amorphous SiO2 with 4.1 OH per nm², reaction O-H* + CoCp2 → O-Co(C5H5)* + CpH (CoCp2 = bis(cyclopentadienyl)cobalt) at a full inhibitor layer of bis(dimethylamino)dimethylsilane (bound by SiMe2(NMe2)2 + H* → SiC4H12N* + C2H7N; 2.1 per nm²), 1.45 nm² cell by rev-vdW-DF2//r2SCAN+rVV10 (remark: not checked against measurements; one patch of a glass that a learned potential made; the slab has a lower form) → transition-state energy relative to the separated reactants 2.04 eV, activation barrier relative to the adsorbed state 2.73 eV, transition-state energy difference between the inhibited and uninhibited surfaces (inhibited − uninhibited, each at its best site) 2.09 eV, reaction energy from the separated reactants to the adsorbed products 0.63 eV, overall energy change of reaction from isolated reactants to isolated products 1.28 eV
bare Ru(0001), reaction [C8H10N]* + Hf(NMe2)4 → NMe2* + [C8H10N]Hf(NMe2)3* (Hf(NMe2)4 = tetrakis(dimethylamido)hafnium) at a full inhibitor layer of N,N-dimethylaniline (bound by PhNMe2 → C8H10N* + ½ H2; 1.9 per nm²), 1.57 nm² cell by rev-vdW-DF2//r2SCAN+rVV10 (remark: not checked against measurements; a structure isn't fully relaxed; from a constrained structure, not a true saddle) → transition-state energy relative to the separated reactants 3.54 eV, activation barrier relative to the adsorbed state 4.30 eV
amorphous Si3N4, surface groups: 4.3 NH2/nm² + 4.3 NH/nm², reaction N-H* + MoO2Cl2 → N-MoO2Cl* + HCl at a full inhibitor layer of CF3COOH (bound by CF3COOH + NH2* → C2O2F3* + NH3; 3.4 per nm²), supercell area of 1.16 nm² by HSE06-D3(BJ)//r2SCAN+rVV10 (remark: not checked against measurements; its edge-sharing tetrahedra may be unusually reactive; one patch of a glass that a learned potential made; the slab has a lower form) → transition-state energy relative to the separated reactants 0.59 eV, activation barrier relative to the adsorbed state 1.42 eV, reaction energy from the separated reactants to the adsorbed products 0.27 eV, overall energy change of reaction from isolated reactants to isolated products 0.02 eV
clean Mo(110), reaction C6H17N2Si* + H2O → SiMe2(NMe2)2 + OH* at a full inhibitor layer of bis(dimethylamino)dimethylsilane (bound by SiMe2(NMe2)2 → SiC6H17N2* + ½ H2; 2.0 per nm²), supercell area of 1.54 nm² by rev-vdW-DF2//r2SCAN+rVV10 (remark: r2SCAN+rVV10 missed its lab check on layers' densities and losses) → transition-state energy relative to the separated reactants 0.36 eV